Simulation summary

Formula  Space group  Case  Theory  Remark  Result  observed
NbHfTaC3 (niobium hafnium tantalum carbide)  Imm2  -  PET-OMAD-S (machine-learned potential)  -  bulk modulus 272 GPa  -
Sc3As2S  P-3m1  +2.4% biaxial strain in the (0001) plane  PET-OMAD-S (machine-learned potential)  -  energy relative to the unstrained cell 9.856 meV/atom; mean in-plane stress, positive in tension 3.505 GPa  -
TiCuZnGe (titanium copper zinc germanide)  Pmmm  -  r2SCAN meta-GGA  -  density of states within about 0.2 eV of the Fermi level 0.344 states/eV per atom; mean Fermi velocity 5.622 10⁵ m/s  -
Mn-Co-Sn compound MnCo2Sn3  Cmmm  -  SevenNet-l3i5 (machine-learned potential)  -  lowest optical phonon at the zone centre (negative if imaginary) 35.15 cm⁻¹  -
Heusler ZrPd2In  -  -  DFT-LDA  -  density of states within about 0.2 eV of the Fermi level 0.648 states/eV per atom; mean Fermi velocity 4.156 10⁵ m/s  -
Pt-Al compound Pt2Al3  I4/mmm  -  r2SCAN meta-GGA  without LO-TO splitting  highest zone-center phonon frequency 426 cm⁻¹  -
Zr-Au-Zn compound ZrAuZn2  P4/mmm  -  HSE06 hybrid DFT  -  bulk modulus 111 GPa  -
Hf-V-Mo-Ga compound Hf2VMoGa2  P-4m2  -  HISS  -  volume 16.9 Å³ per atom  -
Sn2HfGeN4  Cm  -  DFT (PBEsol)  without LO-TO splitting  highest zone-center phonon frequency 777 cm⁻¹  -
rutile ruthenium dioxide  -  +1.5% uniaxial strain along [100], other dimensions held  DFT (PBEsol)  -  resistivity at 300 K 43.2 μΩ cm  unstrained RuO2 (rutile, P42/mnm): resistivity = 35.2 μΩ cm (300 K)
Mn-Pt compound MnPt8  I4/mmm  +2.25% shear strain between [100] and [001]  DFT (PBEsol)  without LO-TO splitting  highest zone-center phonon frequency 216 cm⁻¹  -
Tl2SrPbBr6  R3  -  BLYP  -  volume 42.9 Å³ per atom  -